Calculated properties

Task: estimate the HSE06 result for Ag2GaBSe4 in I-4 (remark: without LO-TO splitting).
Answer: highest phonon wavenumber at q = 0 (without LO–TO splitting) 562 cm⁻¹

Q: What does r2SCAN+rVV10, for the best-conducting or the mean polarisation give for Ca3Sb2O in Cmcm?
A: The lowest plasmon energy for the electric field along the most conductive direction or averaged over directions is 2.65 eV.

Q: What does an optimally tuned hybrid (PBE-based, with a spin-orbit correction) give for Al5As3Se3 in Pmm2?
A: The calculated lowest direct band gap minus fundamental band gap from the optimally tuned hybrid is 0.00 eV.

Q: What does r²SCAN give for Ba2NiOsO6 in P-3m1?
A: The calculated band gap is 0.00 eV.

Task: estimate the r²SCAN result for La2Ga2Si3 in C2/m.
Answer: direction-averaged CLTE at 300 K (full QHA with r2SCAN) 12.2 ppm/K and percentage of the positive CTE contribution offset by negative-Grüneisen modes at 300 K (r2SCAN) 0.00 %

Task: estimate the r²SCAN result for HfRu in Fd-3m.
Answer: total magnetic moment per atom 0.33 μB per atom

Q: What does r²SCAN give for BaZnBe2O4 in P-62c?
A: The atomic volume is 12.1 Å³/atom.

Task: estimate the Boltzmann equation in the hybrid HSE06 result for InP3O9 in P-1 (temperature: 300).
Answer: average lattice thermal conductivity at 300 K from the Boltzmann transport equation (HSE06) 2.68 W/m-K, min. principal κL (300 K, BTE, HSE06) 2.49 W/m-K, lattice thermal conductivity anisotropy ratio κ_max/κ_min at 300 K (BTE, HSE06) 1.17, HSE06 average phonon linewidth-to-frequency ratio at 300 K 2.3 % and relative coherence contribution to the lattice thermal conductivity at 300 K (HSE06) 12.5 %

Task: estimate the r2SCAN+U result for double perovskite Y2NiMnO6.
Answer: bulk modulus B0 194 GPa

Q: What does r²SCAN give for Y4N2S3 in C2/m?
A: The shear modulus G is 48 GPa and the Young's modulus is 120 GPa.

Q: What does r²SCAN give for the (1 0 -2) double perovskite LiSm2OsO6 surface?
A: The surface formation energy is 1.19 J m-2.

Q: What does r2SCANh give for BaTa2O6 in P-31m?
A: The atomic volume is 15.6 Å³/atom.

Q: What does r2SCAN, from the optical spectrum give for gamma''-NbNi3 in I4/mmm?
A: The plasma frequency of the Drude term is 4.23 eV.

Task: estimate the r²SCAN result for LiNiMnO4 in Imma.
Answer: density ρ 4.62 g/cm³, formation energy ΔEcp relative to the most competing phases 10 meV per atom and cohesive energy 4.78 eV/atom

Q: What does r2SCAN+rVV10 give for the (1 7 1) Zr2CuGe4 surface in Cmcm?
A: The surface formation energy is 1.69 J m-2.

Q: What does PBEsol give for MgPd7Au4 in P-1?
A: The density ρ is 13.95 g/cm³, the formation energy ΔEcp relative to the most competing phases is 6 meV per atom and the electronic density of states at the Fermi level N(EF) is 0.60 per eV per atom.